Calculated properties

* hexagonal Pt3V [P6_3/mmc, no. 194], double counting: fixed, bands: r2scan, kelvin: 600: r2SCAN+DMFT at 600 K with a fixed double counting (remark: with mostly assumed scattering) paramagnet's power factor at 600 K by DMFT 0.1 μW/(cm K²), paramagnet's electronic thermal conductivity at 600 K by DMFT 28.1 W/(m K)